Calculations on the reaction Ni(iPr-amd)2* → Ni(iPr-amd)* + iPr-amd* on Si-terminated NiSi2(111) (iPr-amd: N,N'-diisopropylacetamidinate) with optB88-vdW//rev-vdW-DF2 (remark: this method puts whole depositions too far uphill) yield a reaction energy (each species adsorbed separately) of -1.70 eV. With RPBE, we obtain for delta′-LiAl3 (Pm-3m) (remark: not checked against measurements) a squared Drude plasma energy of 74.0 eV². Calculations on Mn at the (11-21)[1-100] symmetric tilt grain boundary in hcp Ru (1.19 solute atoms per nm²) with RPBE (remark: the same calculation in r2SCAN missed its lab check) yield a segregation energy from its most stable site in bulk Ru (negative if bound) (most stable site) of -0.28 eV. With TASK on r2SCAN+rVV10 geometries, we obtain for a shorted capacitor of tetragonal (P4mm) KNbO3 (001) between Ir-ended IrAl(001) electrodes (17 cation planes thick, ending in KO, CsCl-type IrAl strained to fit the film, abrupt single-domain model) (remark: the same calculation in r2SCAN+rVV10 missed its lab check; the electrode is strained by up to 6.1%; sensitive to the k-mesh; carriers spilled into the film in r2SCAN+rVV10, so barriers and fields reflect a pinned band edge, not the interface; includes any change in the interface's bonding) a change in the electron barrier on polarization switching (pointing away from the electrode minus toward it) of 0.95 eV. Calculations on an In atom (bonded to 6 O; to 5 O without the defect; 3.90 Å from the defect) at an O vacancy (charge 0; the missing O was bonded to 1 In and 3 Zn; nearest metals Zn at 1.8 Å, Zn at 1.8 Å, Zn at 1.8 Å, In at 2.2 Å and Zn at 3.1 Å) in In-Zn-O in the amorphous phase (In:Zn at. ratio 1:3) with HSE06 on r2SCAN geometries (remark: such values missed their lab check, which had only other elements; a learned potential made the glass; includes a lasting rearrangement of the glass) yield a quadrupole coupling C_Q of ¹¹⁵In of -240 MHz. Calculations on the O atom (of those within 4 Å) whose 1s level changes most at interstitial H (charge -1) in a-InGaZnO4 model prepared by cooling at 270 K/ps with DFT-r2SCAN (remark: such values missed their lab check; a learned potential made the glass; some sites aren't minima in HSE06; some sites include a lasting rearrangement of the glass; most sites probably have a lower form) yield a size of the quadrupole coupling C_Q of ¹⁷O (mean over the 3 sites where it's bonded to 1 In and 2 Ga) of 5.37 MHz, a size of the quadrupole coupling C_Q of ¹⁷O (mean over the 4 sites where it's bonded to 1 In, 1 Ga and 1 Zn) of 5.67 MHz and a size of the quadrupole coupling C_Q of ¹⁷O (mean over the 4 sites where it's bonded to 1 In, 1 Ga and 2 Zn) of 2.68 MHz. With r2SCAN on HSE06 geometries, we obtain for the N_O-V_O complex in disilicon dinitride oxide (Si2N2O) (Cmc21) (charge 0, spin 1/2, about Cs symmetry, nucleus: N with 3 Si at 1.72 to 1.75 Å, 2.62 Å from the atom with the most spin, mean of 2 alike) a quadrupole coupling eQVzz/h of ¹⁴N of -1.77 MHz and a net spin on the atom (in its Voronoi cell) of 0.065 electrons. With r2SCAN+rVV10, we obtain for the band of the bend of OH bonded to Si (the higher in wavenumber of 2 such; one mode per cell) at the reacting site after the step O-HfCl3* + NH3 → O-HfCl2(NH2)* + HCl (earlier: HfCl4 binds at O-H and loses Cl as HCl) on α-cristobalite SiO2(101) surface with 4.9 single silanol groups per nm² (1.6 nm² cell) (remark: such values missed their lab check in r2SCAN+rVV10; the product may have lower forms) a harmonic wavenumber of 1149 cm-1 and a harmonic wavenumber with D in place of H of 845 cm-1. With HSE06 (partly with r2SCAN force constants) + T-matrix and Boltzmann transport, we obtain for W on Al's site in α-Al2O3 (R-3c) (charge +3, no free-carrier scattering, 1e20 defects/cm³, averaged over directions) (remark: the same calculation in r2SCAN missed its lab check on dopants that give free carriers; the defect's scattering is probably a little low) a lattice thermal conductivity at 200 K of 32.7 W/(m K), a lattice thermal conductivity at 400 K of 17.7 W/(m K) and a lattice thermal conductivity at 600 K of 12.7 W/(m K). With r2SCAN+rVV10, we obtain for ZrO2:Ge (Pca2₁, Ge on 6.25% of cation sites) ((001) film at -1% biaxial strain, one quasi-random Zr30Ge2O64 cell, single domain, axis 1 the long one and 3 along the polarization as counted from fluorite) a clamped-ion piezoelectric constant e33 of 0.62 C/m², an internal-strain part of the piezoelectric constant e33 of -2.24 C/m² and a clamped-ion elastic constant C33 of 443 GPa. Calculations on TaBr2(a) → TaBr(a) + Br(a) on the Si-terminated (10-12) face of TaSi2 with harmonic transition-state theory on RPBE//rev-vdW-DF2 yield a log10 of the forward rate constant in s⁻¹ (200 °C) of 10.3, a log10 of the forward rate constant in s⁻¹ (300 °C) of 10.7, a log10 of the forward rate constant in s⁻¹ (400 °C) of 10.9 and a log10 of the backward rate constant in s⁻¹ (300 °C, per site at unit coverages) of 9.5. Calculations on Se on C's site in C (Fd-3m) (in its lowest form at each charge) with DD-r2SCAN yield a relaxation volume (charge +1, Fermi level at the valence band top) of 12.0 Å³, a relaxation volume (charge +1, Fermi level at the conduction band bottom) of 12.9 Å³, a slope of the formation energy with tensile biaxial strain in the (001) plane (charge +1, Fermi level at the valence band top) of -629 meV/%, a slope of the formation energy with tensile strain under uniaxial stress along [110] (charge +1, Fermi level at the valence band top, minimum over orientations) of -375 meV/% and a slope of the formation energy with tensile strain under uniaxial stress along [110] (charge +1, Fermi level at the valence band top, maximum over orientations) of -248 meV/%. With LDA on r2SCAN geometries, we obtain for the coherent twin boundary with (111) as the twin plane in aluminum antimonide (AlSb) (F-43m) (a rotation twin, under 3% tensile strain along the plane's normal, counting the work against that constant stress) a step in an electron's potential energy across the fault (going towards the cation face) of 0.001 eV. With B2GP-PLYP-D3(BJ)//ωB97X-D3(BJ), we obtain for the gas-phase dissociative ionization e⁻ + BMe2(OH) → BMe2⁺ + OH + 2 e⁻ (remark: not checked against measurements) a thermochemical threshold energy at 0 K of 12.32 eV. With RPBE ΔSCF on r2SCAN+rVV10 geometries, we obtain for a C atom (bonded to 3 H and Pt, and to 2 Ru of the surface) of intact adsorbed Pt(MeCp)Me3 on pristine RuAl(110) (coverage 1.00 per nm²) (remark: not checked against measurements; partly dissociated, with a bond stretched by over 18%; at best metastable, as a reacted form is lower) a core-level C 1s binding-energy shift (relative to C bonded to 3 H and Pt in gaseous Pt(MeCp)Me3, after adding the adsorbate-free surface's work function) of -0.40 eV. With a collision-limit estimate on PBE0-D3(BJ), we obtain for the gas-phase reaction TaMe2 → TaMe + Me (remark: not checked against measurements; a ground state's spin is unsure) a log10 of an upper bound on the high-pressure rate constant in s⁻¹ (200 °C) of -16.7, a log10 of an upper bound on the high-pressure rate constant in s⁻¹ (300 °C) of -10.9 and a log10 of an upper bound on the high-pressure rate constant in s⁻¹ (400 °C) of -6.8. With DD-PBE0, we obtain for (O2)_i in amorphous In–Ga–Zn–O (In:Ga:Zn = 2:1:1) (at a site beside a void where it rests at charge 0 as a triplet O2 molecule, with O bonded to In at 2.54 Å, In at 2.57 Å, and O bonded to no metal) (remark: a learned potential made the glass; not checked against measurements, and a related check on crystals missed; one site in one model) a transition level below conduction band (0/-1) of 1.30 eV. With PBEsol on HSE06 geometries, we obtain for a vacancy of Si next to interstitial O in beta-Si3N4 (P63/m) (charge +3, spin 1/2, about C1 symmetry, nucleus: Si with 4 N at 1.72 to 1.83 Å, 2.74 Å from the atom with the most spin) (remark: the isotropic part lacks core polarization) an isotropic ²⁹Si hyperfine coupling a of -21.7 MHz and an axial ²⁹Si hyperfine coupling b (A∥ = a + 2b) of -2.69 MHz. With r2SCAN+rVV10, we obtain for the etch step (*Si)2(*SiH)SiH + H2O(g) → (*Si)2SiH(OH) + *SiH2 (H2O breaking the Si-Si dimer bond) on Si(100)-(2×1), with one H on each dimer atom (1.18 nm² cell) a length of the new Si-O bond in the product of 1.65 Å and a length of the new Si-H bond in the product of 1.48 Å. With r2SCAN+rVV10//rev-vdW-DF2, we obtain for the reaction CH3CH* + O* → CH3C* + OH* on the Mo(110) surface (remark: not checked against measurements) a reaction energy (each species adsorbed separately) of 0.34 eV. With DFT-r2SCAN, we obtain for an O atom (neighbours Ga at 1.87 Å (which has 4 O), In at 2.20 Å (5 O), In at 2.26 Å (3 O), In at 2.43 Å (6 O); 3.08 Å from the defect) at an O vacancy (charge 0; the missing O was bonded to 2 In and 1 Zn; nearest metals In at 1.3 Å, In at 2.2 Å, Zn at 2.8 Å, Ga at 3.2 Å and In at 3.5 Å) in amorphous In-Ga-Zn oxide (In:Ga:Zn = 3:1:1) (remark: such values missed their lab check; a learned potential made the glass; includes a lasting rearrangement of the glass) a quadrupole coupling C_Q of ¹⁷O of -2.24 MHz and a field-gradient asymmetry η of 0.75. Calculations on a surface Cu atom (bonded to 9 Cu, and to Al of the adsorbate; level with the adsorbate-free surface's top heavy atom; one of 2 alike) beside intact adsorbed AlMe3 on uncovered (111) face of copper (coverage 1.14 per nm²) with RPBE ΔSCF on r2SCAN+rVV10 geometries (remark: its lab check passed, but had no case like this) yield a core-level Cu 2p3/2 binding energy (from the Fermi level, calibrated to one measured line) of 932.74 eV and a core-level Cu 2p3/2 binding-energy shift (relative to the substrate's own line) of -0.07 eV. With r2SCAN+rVV10, we obtain for the reaction Hf* + 4 HCOOH(g) → Hf vacancy holding 4 H + Hf(HCOO)4(g) at a top Hf atom (originally bonded to 5 O) on clean amorphous HfO2 surface (1.19 nm² cell) (remark: this method missed its lab check on which materials etch; one patch of a glass that a learned potential made) an overall reaction energy per atom removed of -3.37 eV. With RPBE on rescaled r2SCAN geometries, we obtain for the point defect Ar_i in scandium trialuminide (Al3Sc) (Pm-3m) (Ar takes a site of Al and pushes that atom out, under 1 bar of Ar, if no compound forms) (remark: not checked against measurements; the small cell strains the interstitial, raising its energy) a log10 of the solubility in Ar atoms per host atom (100 °C) of -111.1, a log10 of the solubility in Ar atoms per host atom (400 °C) of -64.2 and a log10 of the solubility in Ar atoms per host atom (800 °C) of -42.4. With RPBE on rescaled r2SCAN geometries (VASP), we obtain for H interstitial at the (111) CTB in aluminum (Al) (Fm-3m) (relative to its lowest site in the bulk) (remark: not checked against measurements) a site energy (0.5 Å from the fault's middle, beside 3 Al) of -0.032 eV. With PBEsol (partly with r2SCAN force constants) + T-matrix and Boltzmann transport, we obtain for the point defect O_C in 3C-silicon carbide (F-43m) (charge +1, 1 unpaired electron, no free-carrier scattering, 1e20 defects/cm³) (remark: the same calculation in r2SCAN missed its lab check on dopants that give free carriers; the defect's scattering is probably a little low; leaves out scattering by the defect's spin or reorientation) a mean phonon-defect scattering rate (2 THz) of 0.31 ns⁻¹, a mean phonon-defect scattering rate (3 THz) of 2.3 ns⁻¹, a mean phonon-defect scattering rate (4 THz) of 14 ns⁻¹, a mean phonon-defect scattering rate (6 THz) of 220 ns⁻¹, a mean phonon-defect scattering rate (8 THz) of 42 ns⁻¹ and a mean phonon-defect scattering rate (12 THz) of 47 ns⁻¹. With transition-state theory on ωB97M-V//PBE0-D3(BJ), we obtain for the gas-phase reaction Co(MeCp)(chd) + H2 → CoH(chd) + MeCpH (chd: 1,3-cyclohexadiene) (remark: not checked against measurements; the products need a change of spin; oxidative addition wasn't searched) a log10 of the rate per molecule in s⁻¹ under 100 Pa of the co-reactant (200 °C) of -19.2, a log10 of the rate per molecule in s⁻¹ under 100 Pa of the co-reactant (300 °C) of -15.2 and a log10 of the rate per molecule in s⁻¹ under 100 Pa of the co-reactant (400 °C) of -12.4. Calculations on the gas-phase dissociative electron attachment e⁻ + SnH3(NEt2) → SnH3⁻ + NEt2 with ωB97M-V//ωB97X-D3(BJ) (remark: not checked against measurements) yield a thermochemical threshold energy at 0 K of 0.64 eV. With binary-encounter-Bethe (BEB) theory on Hartree-Fock orbitals with an ωB97M-V threshold, we obtain for gaseous SnCl2(thf) (name: dichloro(tetrahydrofuran)tin) (remark: not checked against measurements) a total electron-impact ionization cross section at 70 eV of 20.9 Å², a total electron-impact ionization cross section at 100 eV of 20.2 Å², a total electron-impact ionization cross section at 200 eV of 15.9 Å², a total electron-impact ionization cross section at 500 eV of 9.22 Å² and a total electron-impact ionization cross section at 1000 eV of 5.56 Å². Calculations on NiMgGe (Pnma) with r2SCAN + Boltzmann transport (remark: this method missed its lab check) yield a phonon-limited resistivity at 673 K (along a) of 74.7 μΩ cm, a phonon-limited resistivity at 673 K (along b) of 30.0 μΩ cm, a phonon-limited resistivity at 673 K (along c) of 40.3 μΩ cm and a phonon-limited resistivity at 673 K (averaged over directions) of 41.9 μΩ cm. Calculations on an O atom (bonded to 3 Ga; to 3 Ga and 1 Zn without the defect; 3.04 Å from the defect) at an O vacancy holding one H (charge +1; as H on metal; the missing O was bonded to 1 In and 2 Ga; nearest metals Ga at 1.9 Å, In at 2.5 Å, Ga at 2.9 Å, Ga at 2.9 Å and Ga at 3.3 Å) in amorphous In-Ga-Zn oxide (In:Ga:Zn = 1:4:1) with DFT-r2SCAN (remark: such values missed their lab check; a learned potential made the glass) yield a quadrupole coupling C_Q of ¹⁷O of 4.78 MHz and a field-gradient asymmetry η of 0.60. Calculations on a Br atom (bonded to Hf; accepting an H bond from O; one of 4 alike) of intact adsorbed HfBr4 on TiN(111), with a full layer of O in the places of the next N, and H on one O in three (coverage 1.08 per nm²) with r2SCAN ΔSCF on r2SCAN+rVV10 geometries (remark: not checked against measurements; an idealized termination) yield a core-level Br 3d5/2 binding-energy shift (relative to Br bonded to Hf in gaseous HfBr4, after adding the adsorbate-free surface's work function) of -3.73 eV, an initial-state part of the Br 3d5/2 shift (relative to Br bonded to Hf in gaseous HfBr4, after adding the adsorbate-free surface's work function) of -2.27 eV and a final-state (screening) part of the Br 3d5/2 shift (relative to Br bonded to Hf in gaseous HfBr4, after adding the adsorbate-free surface's work function) of -1.46 eV.